DFT results

Within DFT (PBEsol), CeNi in Cmcm, no. 63 is found to have a speed of sound (shear waves, polycrystal) of 1.035 km/s and an elastic Debye temperature θ<sub>D</sub> of 130.9 K.
Within optB88-vdW, TaTiCo<sub>3</sub>Cu in R3m, no. 160 is found to have a calculated energy band gap of 0.00 eV.
Within mTASK, Ce<sub>2</sub>PdIn<sub>8</sub> in P4/mmm, no. 123 is found to have a total magnetic moment per atom of 0.19 μB per atom.
Within rVV10, OsN3O3Br in P63mc (remark: without LO-TO splitting) is found to have an ω<sub>max</sub>(Γ) of 1764 1/cm.
Within hybrid DFT (HSE06), HfCuSiAs in P4/nmm (remark: doubtful: it includes the strain energy of another functional's geometry) is found to have a formation energy of -0.65 eV atom⁻¹.
Within r²SCAN+rVV10, Rb2Sc2Bi2S in I4/mmm (on the lattice of Cs2Sc2Bi2S) is found to have an average nearest-neighbor distance ⟨d<sub>NN</sub>⟩ of 2.948 Å and a mean distance d<sub>avg</sub> of the 5 nearest atoms from the Rb site of 3.714 Å.
Within hybrid DFT (HSE06), Li<sub>2</sub>GeBr<sub>4</sub> in I4/mmm, no. 139 is found to have a calculated minimum direct band gap of 1.565 eV and a hole effective mass (harmonic mean over directions) of 0.154 m_e.
GaGeS<sub>3</sub> in P-31m, no. 162 was studied in Hartree-Fock, where its calculated minimum direct band gap equals 8.923 eV.